DFT results

Formula, Case, Method, Remark, Result
4H-SiC, "Ga_{Si}-Mg_{Si} complex, ground-state structure at each charge state q", r2SCAN, the pair may not be bound; not checked against measurements, "min eig(P_ij), elastic dipole tensor, q = -2, E_F − E_VBM = 0 (positive for expansion) 14.3 eV; P_2 (principal elastic dipole components ordered P_1 ≤ P_2 ≤ P_3, positive = expansive), q = -2, E_F = E_VBM 18.0 eV; maximum eigenvalue of the elastic dipole tensor P_ij for q = -2 and E_F = E_VBM (positive = expansive) 19.7 eV"
MgO, "Na_{Mg}-Ti_{Mg} complex, ground-state structure at each charge state q", DD-r2SCAN, the supercell may bias an open shell's anisotropy; not checked against measurements, "min eig(P_ij), elastic dipole tensor, q = -1, E_F − E_VBM = 0 (positive for expansion) 9.3 eV; P_2 (principal elastic dipole components ordered P_1 ≤ P_2 ≤ P_3, positive = expansive), q = -1, E_F = E_VBM 9.9 eV; maximum eigenvalue of the elastic dipole tensor P_ij for q = -1 and E_F = E_VBM (positive = expansive) 12.0 eV"